Simulation summary

Q: What does PBEsol give for a single Cu adatom on W(211) (remark: the same calculation in r2SCAN+rVV10 missed its lab check on barriers)?
A: The hopping diffusion barrier in the easiest direction is 0.361 eV and the hopping diffusion barrier in the second easiest direction is 0.956 eV.

Q: What does PBEsol give for a single Pt atom adsorbed on monolayer MoS2 (remark: the same calculation in r2SCAN+rVV10 missed its lab check on barriers)?
A: The hopping diffusion barrier in the easiest direction is 0.698 eV.

Q: What does PBEsol give for Ru/Mo(100) (single adatom) (remark: the same calculation in r2SCAN+rVV10 missed its lab check on barriers; a lower route may have been missed; a lower site may have been missed)?
A: The hopping diffusion barrier in the easiest direction is 1.324 eV, the hopping diffusion barrier in the second easiest direction is 1.354 eV and the barrier for exchange with a surface atom is 1.088 eV.

Q: What does rev-vdW-DF2 give for a single F adatom on bare NiSi(010), in the setting Pnma, whose b is the shortest axis (remark: the same calculation in r2SCAN+rVV10 missed its lab check on barriers; probably depends on the cell's size; the thin slab distorts; the surface is metastable, as it has a lower form)?
A: The hopping diffusion barrier in the easiest direction is 0.870 eV and the hopping diffusion barrier in the second easiest direction is 1.990 eV.

Task: estimate the RPBE result for a single Cu adatom on Cu(111) with Pb in a quarter of its top layer (remark: not checked against measurements; the added element's arrangement is assumed).
Answer: hopping diffusion barrier in the easiest direction 0.432 eV and barrier for exchange with a surface atom 0.767 eV

Q: What does PBEsol give for an isolated Co adatom on a pseudomorphic Ru monolayer on Ta(110) (remark: not checked against measurements; it's partly embedded in the top layer; functionals disagree on its spin; the clean slab's structure differs between functionals; the added element's arrangement is assumed)?
A: The hopping diffusion barrier in the easiest direction is 0.583 eV.

Task: estimate the rev-vdW-DF2 result for a single C adatom on bare α-Al2O3(0001) (remark: the same calculation in r2SCAN+rVV10 missed its lab check on barriers).
Answer: hopping diffusion barrier in the easiest direction 1.154 eV

Q: What does RPBE give for Mo/Zr(0001) (single adatom) (remark: the same calculation in r2SCAN+rVV10 missed its lab check on barriers; the program warned about an electronic state; functionals disagree on its spin; the slab's magnetism may be an artefact)?
A: The hopping diffusion barrier in the easiest direction is 0.340 eV and the barrier for exchange with a surface atom is 0.502 eV.

Q: What does r2SCAN+rVV10 give for Pt/Ru(0001) (single adatom) (remark: this method missed its lab check on barriers)?
A: The hopping diffusion barrier in the easiest direction is 0.287 eV.

Task: estimate the r2SCAN+rVV10 result for Sb/Co(0001) (single adatom) (remark: this method missed its lab check on barriers; the program warned about an electronic state).
Answer: hopping diffusion barrier in the easiest direction 0.063 eV

Task: estimate the RPBE result for an Rh adatom on Rh(110) (remark: the same calculation in r2SCAN+rVV10 missed its lab check on barriers; functionals disagree on its spin).
Answer: hopping diffusion barrier in the easiest direction 0.490 eV, hopping diffusion barrier in the second easiest direction 1.307 eV and barrier for exchange with a surface atom 0.774 eV

Task: estimate the RPBE result for a single O adatom on bare θ-TaN(0001), ending in Ta (remark: the same calculation in r2SCAN+rVV10 missed its lab check on barriers).
Answer: hopping diffusion barrier in the easiest direction 0.850 eV

Q: What does r2SCAN+rVV10 give for an individual Hf adatom on monolayer graphene (remark: this method missed its lab check on barriers; assumes that the spin changes freely along the path; functionals disagree on its spin)?
A: The hopping diffusion barrier in the easiest direction is 0.380 eV.

Q: What does rev-vdW-DF2 give for a single cobalt adatom on the fluorine-terminated (111) surface of silicon (one fluorine atom per top-layer atom) (remark: the same calculation in r2SCAN+rVV10 missed its lab check on barriers; the adatom is metastable, as it's lower once it enters or rearranges the surface; it may sink or react before it hops; it lies within the top layers, so is no ordinary adatom; an idealized termination)?
A: The hopping diffusion barrier in the easiest direction is 2.322 eV.

Q: What does r2SCAN+rVV10 give for Co/Ni(111) (single adatom) (remark: this method missed its lab check on barriers)?
A: The hopping diffusion barrier in the easiest direction is 0.070 eV.

Task: estimate the RPBE result for one adsorbed O atom on the bare (100) surface of TiN (remark: the same calculation in r2SCAN+rVV10 missed its lab check on barriers; the program warned about an electronic state).
Answer: hopping diffusion barrier in the easiest direction 1.073 eV